When the surface dissociation step AlClF* + * → AlF* + Cl* on Al/Rh-terminated RhAl(110) is calculated with RPBE//rev-vdW-DF2 (remark: this method puts whole depositions too far uphill), the surface reaction energy ΔE, each adsorbate in its own cell is 0.17 eV.
When the reaction Ru(dmbd)(CO)3* → Ru(dmbd)(CO)2* + CO* on Ru(10-15) (dmbd: 2,3-dimethylbutadiene) is calculated with rev-vdW-DF2 (remark: this method puts whole depositions too far uphill; a bond is so stretched that an adsorbate may be little more than its pieces), the surface reaction energy ΔE, each adsorbate in its own cell is -1.85 eV.
We ran r²SCAN+rVV10//rev-vdW-DF2 on the reaction CH3CH(CH3)NC(CH3)NC(CH3)CH3* → CH3CH(CH3)NC(CH3)NC(CH2)CH3* + H* on Ni-terminated δ-Ni2Si(100) (axes b < a < c) (remark: not checked against measurements) and found that its surface reaction energy ΔE, each adsorbate in its own cell is -0.11 eV.
We ran r²SCAN+rVV10 on the reaction RuCp2 → Ru(C5H5)* + C5H5* (with further changes of bonds, opening one of the surface's Si-Si bonds; RuCp2 = bis(cyclopentadienyl)ruthenium) on Si(100)-(2×1), with one H on each dimer atom (1.18 nm² cell) (remark: not checked against measurements; other bonds change too) and found that its ΔE<sub>r</sub> for forming the adsorbed products from the non-interacting reactants is 1.61 eV.
We ran r²SCAN+rVV10 on the reaction Si-C + HBr → Si-Br + H-C of one molecule with one Si-C bond in SiBCN glass (H atomic fraction 8%, model stoichiometry Si<sub>28</sub>B<sub>24</sub>N<sub>54</sub>C<sub>8</sub>H<sub>10</sub>) (lowest-lying among such bonds considered) (remark: this method missed its lab check on reaction energies; the glass is a bond-switching model; this glass's gap and easiest reactions may be those of defects; the attacked bond doesn't fully break) and found that its reaction energy relative to the gas-phase molecule and the pristine glass (negative = exothermic) is -2.67 eV.
When the reaction SiHF* → SiH* + F* on Ir(211) is calculated with optB88-vdW//rev-vdW-DF2 (remark: not checked against measurements), the surface reaction energy ΔE, each adsorbate in its own cell is 0.09 eV.
When the etch step (*O)3SiF + HCl(g) → (*O)2SiClF + *OH (HCl breaking the Si-O back bond) on amorphous SiO<sub>2</sub> surface bearing 1.4 free OH groups per square nanometer (Si site with initial bond lengths Si-F 1.58 Å and Si-O 1.63, 1.63, 1.65 Å, breaking the 1.65 Å bond, 1.45 nm² cell) is calculated with rev-vdW-DF2//r²SCAN+rVV10 (remark: not checked against measurements; one patch of a glass that a learned potential made; one site of one small amorphous model; other bonds change too; the surface is metastable, as it has a lower form), the reaction energy ΔE<sub>r</sub> (product relative to isolated reactants) is -1.11 eV.
When the reaction cyclo[CH2CH2CH2CHCHCH]* → chd* + H* on Si-terminated Mo5Si3(110) (chd: 1,3-cyclohexadiene) is calculated with rev-vdW-DF2 (remark: not checked against measurements), the surface reaction energy ΔE, each adsorbate in its own cell is -0.34 eV.
We ran r²SCAN+rVV10 on the reaction OH* + PhCOOH → C7H5O2* + H2O (PhCOOH = benzoic acid) on amorphous Al<sub>2</sub>O<sub>3</sub> surface with an OH density of 7.2 nm⁻² (lateral cell area: 1.11 nm²) (remark: not checked against measurements; one patch of a glass that a learned potential made; other bonds change too; the slab has a lower form) and found that its E(separated products) − E(separated reactants) is -0.80 eV and its gaseous product desorption energy is 0.47 eV.
When the reaction cyclo[C(CH2CH3)(SiH3)CHCHCHCH]* → (EtCp)* + SiH3* on Si-terminated CoSi2(111) is calculated with RPBE//rev-vdW-DF2 (remark: not checked against measurements), the surface reaction energy ΔE, each adsorbate in its own cell is -0.73 eV.
We ran rev-vdW-DF2 on the loss of one H atom from adsorbed CH<sub>2</sub>C(O)CHC(CH<sub>2</sub>)O to the Rh(111) surface, leaving CH<sub>2</sub>C(O)CHC(CH)O* and H*, at an oxygen precoverage of 6.0 atoms per nm² (simulation cell of 1.01 nm² in the surface plane) (remark: not checked against measurements) and found that its surface reaction energy ΔE, each adsorbate in its own cell is 0.98 eV.
When the surface dissociation step CH<sub>2</sub>NH<sub>2</sub>* + * → CH<sub>2</sub>NH* + H* on Al/Ni-terminated NiAl(110) is calculated with rev-vdW-DF2 (remark: not checked against measurements), the surface reaction energy ΔE, each adsorbate in its own cell is 0.03 eV.
We ran r²SCAN+rVV10 on the reaction O-H* + HfCl4 → O-HfCl3* + HCl at a full inhibitor layer of aniline (bound by aniline + OH* → C6H6N* + H2O; 3.6 per nm²), less one molecule per cell, on wurtzite-structure (B4) CoO(0001) with 5.7 bridging OH per nm², standing in for the native oxide of cobalt (lateral cell area: 1.40 nm²) (remark: not checked against measurements) and found that its E(separated products) − E(separated reactants) is -1.53 eV.
When splitting of Mo(CO)₅* into co-products Mo(CO)₄* and CO* on the (321) face of molybdenum is calculated with rev-vdW-DF2 (remark: this method puts whole depositions too far uphill), the surface reaction energy ΔE, each adsorbate in its own cell is -1.05 eV.
When the reaction Mo(MeCp)(CO)2(NO) → Mo(MeCp)(CO)(NO)* + CO* (Mo(MeCp)(CO)2(NO) = dicarbonyl(methylcyclopentadienyl)(nitrosyl)molybdenum) at a full inhibitor layer of butanethiol (bound by BuSH → C4H9* + S* + ½ H2; 2.7 per nm²) on bare W(110) surface (lateral cell area: 1.48 nm²) is calculated with r²SCAN+rVV10 (remark: not checked against measurements; other bonds change too; the inhibitors move aside, over an unknown barrier), the ΔE<sub>r</sub> for forming the adsorbed products from the non-interacting reactants is -6.53 eV.
When the bond scission of adsorbed COOH that gives CO<sub>2</sub>* and H* on platinum (111) is calculated with optB88-vdW//rev-vdW-DF2 (remark: not checked against measurements), the surface reaction energy ΔE, each adsorbate in its own cell is -0.04 eV.